First-principles data

PET-OMAD-S (machine-learned potential) gives CaMg3Se4 (space group Pm-3m) an energy of formation of -1.4 eV per atom.
HSE06 predicts that AuCuPt2 (space group #139) (remark: doubtful: it includes the strain energy of another functional's geometry) has an energy of formation of -0.1 eV per atom.
MS-PBEl gives AlCaSb (space group #139) an energy of formation of -0.5 eV per atom.
AM05 gives ZrIn2Al (space group I-4m2) an energy of formation of -0.3 eV per atom.
PET-OMat-S (machine-learned potential) predicts that CrB3 (space group R-3m) has an energy of formation of -0.3 eV per atom.
SCAN gives stannite Cu2ZnSiTe4 (space group I-42m) an energy of formation of -0.2 eV per atom.
PBEsol gives SrBaNa2As2 (space group #115) an energy of formation of -0.8 eV per atom.
PBEsol predicts that erbium dialuminide (space group #191) (remark: doubtful: the run may have ended in a false, metastable or unconverged electronic or spin state) has an energy of formation of -0.4 eV per atom.
PET-OMat-S+D3(BJ) (machine-learned potential) gives Zn2Cd6Se5Te3 (space group #156) an energy of formation of -0.5 eV per atom.
PBEsol predicts that LiAuRb2Se2 (space group #12) has an energy of formation of -0.9 eV per atom.
rev-vdW-DF2 gives PdFeP (space group #129) (remark: doubtful) an energy of formation of -0.5 eV per atom.
PBEsol gives ZnAg2GeSe2Te2 (space group #5) an energy of formation of -0.2 eV per atom.
r2SCAN gives HfTa2Si3C6 (space group #156) an energy of formation of -0.1 eV per atom.
PBEsol predicts that LaAgZn2 (space group F-43m) has an energy of formation of -0.2 eV per atom.
BEEF-vdW predicts that ordered In0.8Al0.2Sb (space group #44) has an energy of formation of -0.1 eV per atom.
HSE06 gives Ti6Se5O (space group #189) an energy of formation of -1.3 eV per atom.
PBEsol predicts that ordered In0.5Ga0.5Se (space group #166) has an energy of formation of -0.4 eV per atom.
HSE06 gives CuPt-ordered InAs0.5Sb0.5 (remark: doubtful: it includes the strain energy of another functional's geometry) an energy of formation of -0.3 eV per atom.
r²SCAN-L predicts that PtCo3Mo2 (space group #187) (remark: doubtful: it includes the strain energy of another functional's geometry) has an energy of formation of 0.2 eV per atom.
r2SCAN gives Mg2ZnSSe2 (space group Imm2) an energy of formation of -1.3 eV per atom.
BEEF-vdW predicts that Sc3SiC (space group Pm-3m) has an energy of formation of -0.7 eV per atom.
vdW-DF-C09 gives GaHgSe2 (space group #166) an energy of formation of -0.4 eV per atom.
SevenNet-l3i5 (machine-learned potential) predicts that Be2PbSnSeTe3 (space group #6) has an energy of formation of -0.3 eV per atom.
r2SCAN gives SnYZn2N (space group #123) an energy of formation of -0.4 eV per atom.
r²SCAN+D3(BJ) gives CdZn4S5 (space group R3m) (remark: doubtful: it includes the strain energy of another functional's geometry) an energy of formation of -1.0 eV per atom.
PBEsol predicts that In3B4P4As3 (space group #160) has an energy of formation of -0.1 eV per atom.
HSE06 gives Al3CuPd2 (space group #123) an energy of formation of -0.8 eV per atom.
vdW-DF3-opt2 gives Al3NPAs (space group #44) an energy of formation of -0.6 eV per atom.
HSE06 predicts that NbV2Mo (space group F-43m) has an energy of formation of 0.0 eV per atom.
r2SCAN predicts that V2WS2Se4 (space group #8) (remark: doubtful: it includes the strain energy of another functional's geometry) has an energy of formation of -0.8 eV per atom.
HSE06 gives RuMo4 (space group #87) (remark: doubtful: it includes the strain energy of another functional's geometry) an energy of formation of 0.1 eV per atom.
PBEsol gives Cu3VS3Te (space group R3m) an energy of formation of -0.5 eV per atom.